Simulation summary

DFT-r2SCAN gives YCu2In [Pmma] an Y 4d orbital occupancy per atom of 2.2, an occupied Y 4d band center relative to the Fermi level of -2.27 eV, a Cu 3d orbital occupancy per atom of 9.7, an occupied Cu 3d band center relative to the Fermi level of -3.16 eV, an In 5s orbital occupancy per atom of 1.2 and an occupied In 5s band center relative to the Fermi level of -6.04 eV.
r²SCAN+rVV10 predicts that KLiIn2I8 [P-3] has a K 3p orbital occupancy per atom of 6.0, a VBM-referenced center of mass of the occupied K 3p partial DOS of -13.46 eV, an In 5s orbital occupancy per atom of 1.0, a VBM-referenced center of mass of the occupied In 5s partial DOS of -5.69 eV, an In 5p orbital occupancy per atom of 1.6 and an I 5p orbital occupancy per atom of 5.3.
r²SCAN+rVV10 gives C9H10NO9Tb [P-1] a C 2p orbital occupancy per atom of 2.4, a VBM-referenced center of mass of the occupied C 2p partial DOS of -5.45 eV, an O 2p orbital occupancy per atom of 4.7 and a VBM-referenced center of mass of the occupied O 2p partial DOS of -3.89 eV.
DFT-r2SCAN predicts that Ti2Rh5Sn [Pbam] has a Ti 3d orbital occupancy per atom of 2.7, an occupied Ti 3d band center relative to the Fermi level of -2.67 eV, a Rh 4d orbital occupancy per atom of 8.3, an occupied Rh 4d band center relative to the Fermi level of -2.85 eV, a Sn 5s orbital occupancy per atom of 1.3 and an occupied Sn 5s band center relative to the Fermi level of -8.75 eV.
DFT-r2SCAN predicts that Mg5Ag2Ga12 [C2/m] has an Ag 4d orbital occupancy per atom of 9.7, an occupied Ag 4d band center relative to the Fermi level of -5.92 eV, a Ga 4s orbital occupancy per atom of 1.3, an occupied Ga 4s band center relative to the Fermi level of -6.28 eV, a Ga 4p orbital occupancy per atom of 2.4 and an occupied Ga 4p band center relative to the Fermi level of -3.63 eV.
r²SCAN+rVV10 predicts that C14H20N2O2 [P21/c] has a C 2p orbital occupancy per atom of 2.7, a VBM-referenced center of mass of the occupied C 2p partial DOS of -5.90 eV, a H 1s orbital occupancy per atom of 0.7, a VBM-referenced center of mass of the occupied H 1s partial DOS of -6.06 eV, an O 2p orbital occupancy per atom of 4.2 and a VBM-referenced center of mass of the occupied O 2p partial DOS of -4.55 eV.
r²SCAN+rVV10 gives Ba6PTe2I3 [C2/m] a Ba 5p orbital occupancy per atom of 6.0, an occupied Ba 5p band center relative to the Fermi level of -14.90 eV, a P 3p orbital occupancy per atom of 5.0, an occupied P 3p band center relative to the Fermi level of -2.30 eV, a Te 5s orbital occupancy per atom of 1.8 and an occupied Te 5s band center relative to the Fermi level of -11.80 eV.
DFT-r2SCAN predicts that Hf4Cu2S [C2/m] has a Hf 5d orbital occupancy per atom of 3.2, an occupied Hf 5d band center relative to the Fermi level of -2.26 eV, a Cu 3d orbital occupancy per atom of 9.6, an occupied Cu 3d band center relative to the Fermi level of -3.76 eV, a S 3p orbital occupancy per atom of 4.3 and an occupied S 3p band center relative to the Fermi level of -6.38 eV.
DFT-r2SCAN predicts that Ti2RuCu [P4/mmm] has a Ti 3d orbital occupancy per atom of 2.9, an occupied Ti 3d band center relative to the Fermi level of -2.23 eV, a Ru 4d orbital occupancy per atom of 7.4, an occupied Ru 4d band center relative to the Fermi level of -3.09 eV, a Cu 3d orbital occupancy per atom of 9.6 and an occupied Cu 3d band center relative to the Fermi level of -3.55 eV.
DFT-r2SCAN predicts that RbPbScF6 [Imma] has a Rb 4p orbital occupancy per atom of 6.0, a VBM-referenced center of mass of the occupied Rb 4p partial DOS of -8.16 eV, a Pb 6s orbital occupancy per atom of 1.9, a VBM-referenced center of mass of the occupied Pb 6s partial DOS of -4.64 eV, a Pb 6p orbital occupancy per atom of 0.6 and a VBM-referenced center of mass of the occupied Pb 6p partial DOS of -3.33 eV.
r²SCAN+U gives NiGeF6 [P-31c] a Ni 3d orbital occupancy per atom of 8.1, a VBM-referenced center of mass of the occupied Ni 3d partial DOS of -1.35 eV, a Ge 4s orbital occupancy per atom of 0.5, a VBM-referenced center of mass of the occupied Ge 4s partial DOS of -7.75 eV, a Ge 4p orbital occupancy per atom of 0.7 and a VBM-referenced center of mass of the occupied Ge 4p partial DOS of -4.87 eV.
DFT-r2SCAN gives K2SeS2O6 [P21/c] an O 2p orbital occupancy per atom of 4.9 and a VBM-referenced center of mass of the occupied O 2p partial DOS of -3.64 eV.
DFT-r2SCAN predicts that BaMgAg2Ga [Imm2] has a Ba 5p orbital occupancy per atom of 6.0, an occupied Ba 5p band center relative to the Fermi level of -13.85 eV, an Ag 4d orbital occupancy per atom of 9.9, an occupied Ag 4d band center relative to the Fermi level of -5.03 eV, a Ga 4s orbital occupancy per atom of 1.6 and an occupied Ga 4s band center relative to the Fermi level of -6.09 eV.
r²SCAN+U gives double perovskite Sr2MnTeO6 [P21/c] a Mn 3d orbital occupancy per atom of 5.2, a VBM-referenced center of mass of the occupied Mn 3d partial DOS of -2.60 eV, a Te 5s orbital occupancy per atom of 0.7, a VBM-referenced center of mass of the occupied Te 5s partial DOS of -10.58 eV, a Te 5p orbital occupancy per atom of 1.2 and a VBM-referenced center of mass of the occupied Te 5p partial DOS of -6.71 eV.
r²SCAN+rVV10 predicts that C5H3CuN5O2 [C2/c] has a N 2p orbital occupancy per atom of 3.2, a VBM-referenced center of mass of the occupied N 2p partial DOS of -5.61 eV, a H 1s orbital occupancy per atom of 0.6 and a VBM-referenced center of mass of the occupied H 1s partial DOS of -6.97 eV.
DFT-r2SCAN predicts that YPbH [P-6m2] has an Y 4d orbital occupancy per atom of 2.0, an occupied Y 4d band center relative to the Fermi level of -2.78 eV, a Pb 6s orbital occupancy per atom of 1.6, an occupied Pb 6s band center relative to the Fermi level of -8.60 eV, a Pb 6p orbital occupancy per atom of 2.6 and an occupied Pb 6p band center relative to the Fermi level of -1.95 eV.
r²SCAN+rVV10 gives NbHTeS [R3m] a Nb 4d orbital occupancy per atom of 4.1, a H 1s orbital occupancy per atom of 1.0, a VBM-referenced center of mass of the occupied H 1s partial DOS of -5.91 eV, a Te 5s orbital occupancy per atom of 1.8, a VBM-referenced center of mass of the occupied Te 5s partial DOS of -10.91 eV and a Te 5p orbital occupancy per atom of 4.0.
DFT-r2SCAN predicts that Pd2CuZn [Fm-3m] has a Pd 4d orbital occupancy per atom of 9.5, an occupied Pd 4d band center relative to the Fermi level of -3.08 eV, a Cu 3d orbital occupancy per atom of 9.8, an occupied Cu 3d band center relative to the Fermi level of -2.34 eV, a Zn 3d orbital occupancy per atom of 10 and an occupied Zn 3d band center relative to the Fermi level of -7.27 eV.
DFT-r2SCAN gives Ag2Cr3NbS8 [P1] an Ag 4d orbital occupancy per atom of 9.8, a VBM-referenced center of mass of the occupied Ag 4d partial DOS of -3.25 eV, a Cr 3d orbital occupancy per atom of 4.7, a VBM-referenced center of mass of the occupied Cr 3d partial DOS of -2.10 eV, a Nb 4d orbital occupancy per atom of 3.7 and a S 3p orbital occupancy per atom of 4.6.
DFT-r2SCAN predicts that Y4PdPt3 [Pm] has an Y 4d orbital occupancy per atom of 2.0, an occupied Y 4d band center relative to the Fermi level of -2.62 eV, a Pd 4d orbital occupancy per atom of 9.3, an occupied Pd 4d band center relative to the Fermi level of -3.33 eV, a Pt 5d orbital occupancy per atom of 9.0 and an occupied Pt 5d band center relative to the Fermi level of -3.46 eV.
r²SCAN+rVV10 predicts that BaGaBi2 [C2/c] has a Ba 5p orbital occupancy per atom of 6.0, an occupied Ba 5p band center relative to the Fermi level of -14.27 eV, a Ga 4s orbital occupancy per atom of 1.3, an occupied Ga 4s band center relative to the Fermi level of -6.52 eV, a Ga 4p orbital occupancy per atom of 2.2 and a Bi 6s orbital occupancy per atom of 1.8.
DFT-r2SCAN predicts that K2PbSi4O10 [P-1] has a K 3p orbital occupancy per atom of 6.0, a VBM-referenced center of mass of the occupied K 3p partial DOS of -11.84 eV, a Pb 6s orbital occupancy per atom of 1.8, a VBM-referenced center of mass of the occupied Pb 6s partial DOS of -5.12 eV, a Pb 6p orbital occupancy per atom of 1.0 and a VBM-referenced center of mass of the occupied Pb 6p partial DOS of -2.93 eV.
r²SCAN+rVV10 gives C10H10BaO8S2 [C2/c] an O 2p orbital occupancy per atom of 4.9, a VBM-referenced center of mass of the occupied O 2p partial DOS of -3.51 eV, a S 3p orbital occupancy per atom of 1.5 and a VBM-referenced center of mass of the occupied S 3p partial DOS of -6.95 eV.
DFT-r2SCAN predicts that Zr6B2CS3 [C2/m] has a Zr 4d orbital occupancy per atom of 2.9, an occupied Zr 4d band center relative to the Fermi level of -3.24 eV, a B 2p orbital occupancy per atom of 2.6, an occupied B 2p band center relative to the Fermi level of -2.17 eV, a C 2p orbital occupancy per atom of 3.3 and an occupied C 2p band center relative to the Fermi level of -3.33 eV.